DFT results

SrAl<sub>2</sub>H<sub>2</sub>, film with its surfaces parallel to the (11-20) planes, approximately 14 Å thick | r2SCAN | vacuum work function: 3.8 eV
CaLaS<sub>2</sub> (110) in P4/mmm, #123, d<sub>slab</sub> = 11.5 Å | r2SCAN | vacuum work function: 1.8 eV
LiBa<sub>5</sub>Nb<sub>4</sub>O<sub>15</sub> in R-3m, #166, point defect N<sub>O</sub> (site 1 of 3), substituted fraction x = 1/15 | r2SCAN | unit-cell parameter a: 5.816 Å | c: 35.77 Å | mean dopant–neighbour distance over the 2 closest atoms: 1.969 Å | relative variation of the volume per atom: 0.499 %
Cr<sub>2</sub>B in I4/mcm, #140, point defect Mn<sub>Cr</sub>, substituted fraction x = 1/16 | MS-B86bl | density of states within about 0.4 eV of the Fermi energy: 0.767 states/eV per atom
Al<sub>2</sub>B<sub>2</sub>N<sub>3</sub>As (010) in Cm, #8, d<sub>slab</sub> = 6.6 Å | PBEsol | calculated min. direct gap: 1.098 eV
Mg<sub>2</sub>Pb<sub>2</sub>Se<sub>3</sub>Te in P1, #1 | MS1 (remark: doubtful) | m<sub>e</sub>*: 0.30 m0
Zr<sub>2</sub>PdAl (110) in P4/mmm, #123, d<sub>slab</sub> = 4.2 Å | r2SCAN | vacuum work function: 3.7 eV
Y<sub>4</sub>Ge<sub>7</sub> in P2<sub>1</sub>, #4, neutral point defect v<sub>Ge</sub> (site 3 of 4), 44-atom supercell, Y-rich conditions | PBEsol (remark: doubtful: a reported test of magnetic order or of stability may not show what is said of it) | energy of formation: -1.0 eV
MgSc<sub>4</sub>PtCu<sub>2</sub> (10-10) in R-3m, #166, d<sub>slab</sub> = 4.0 Å | HISS (remark: doubtful: it includes the strain energy of another functional's geometry) | surface energy σ: 1.4 J m-2
RbGaPH in P3m1, #156, neutral point defect v<sub>Rb</sub>, relative to the pure elements, supercell of 36 atoms | mBEEF (remark: doubtful: it includes the strain energy of another functional's geometry) | energy of formation: 2.2 eV
Ca<sub>3</sub>Zn<sub>2</sub>Ge<sub>4</sub> (010) in C2/m, #12, d<sub>slab</sub> = 6.3 Å | PET-OMAD-S (machine-learned potential) | surface energy σ: 0.9 J m-2
Sc<sub>2</sub>RuPd (110) in P4/mmm, #123, d<sub>slab</sub> = 9.1 Å | r2SCAN | vacuum work function: 4.0 eV